Task: estimate the DFT-r2SCAN result for a Ga atom (bonded to 5 O; 3.87 Å from the defect) at an O vacancy (charge 0; the missing O was bonded to 2 In and 1 Ga; nearest metals Ga at 1.6 Å, In at 1.9 Å, In at 2.4 Å, Ga at 3.0 Å and Ga at 3.4 Å) in amorphous In-Ga oxide (In:Ga = 1:2) (remark: not checked against measurements; a learned potential made the glass; with the core hole its sign may differ).
Answer: initial-state Ga 1s core-level shift (CLS) from the mean Ga binding energy in the defect-free film 0.13 eV and Ga 1s binding energy shift without final-state effects, relative to the same atom in the absence of the defect -0.04 eV

Task: estimate the DFT-r2SCAN result for a Ga atom (bonded to 5 O; 3.86 Å from the defect) at an O vacancy holding two H (charge +2; as one H on metal and a hydroxyl; the missing O was bonded to 1 In, 1 Ga and 1 Zn; nearest metals Ga at 1.8 Å, In at 2.4 Å, Zn at 2.5 Å, Zn at 3.0 Å and Ga at 3.6 Å) in amorphous InGaZnO4 (remark: not checked against measurements; a learned potential made the glass; without the cell's charged background, about 0.2 eV higher per unit of positive charge; with the core hole its sign may differ).
Answer: initial-state Ga 1s core-level shift (CLS) from the mean Ga binding energy in the defect-free film 0.49 eV and Ga 1s binding energy shift without final-state effects, relative to the same atom in the absence of the defect 0.02 eV

Task: estimate the DFT-r2SCAN result for a Ga atom (bonded to 5 O; 3.43 Å from the defect) at interstitial H (charge -1; as H on metal; nearest metals Ga at 1.6 Å, Zn at 2.1 Å, Ga at 2.7 Å, Ga at 3.1 Å and Ga at 3.2 Å) in amorphous In-Ga-Zn-O (In:Ga:Zn = 1:2:1) (remark: not checked against measurements; a learned potential made the glass; usually not the lowest form at this charge; includes a lasting rearrangement of the glass; without the cell's charged background, about 0.2 eV higher per unit of positive charge; with the core hole its sign may differ).
Answer: initial-state Ga 1s core-level shift (CLS) from the mean Ga binding energy in the defect-free film -0.01 eV and Ga 1s binding energy shift without final-state effects, relative to the same atom in the absence of the defect -0.28 eV

Task: estimate the DFT-r2SCAN result for a Ga atom (bonded to 4 O; 2.39 Å from the defect) at interstitial H (charge +1; as a hydroxyl; nearest metals Ga at 2.4 Å, Ga at 2.5 Å, Ga at 2.5 Å, Ga at 2.7 Å and In at 3.2 Å) in amorphous In-Ga-Zn-O (In:Ga:Zn = 1:3:2) (remark: not checked against measurements; a learned potential made the glass; without the cell's charged background, about 0.2 eV higher per unit of positive charge; with the core hole its sign may differ).
Answer: initial-state Ga 1s core-level shift (CLS) from the mean Ga binding energy in the defect-free film -0.11 eV and Ga 1s binding energy shift without final-state effects, relative to the same atom in the absence of the defect 0.41 eV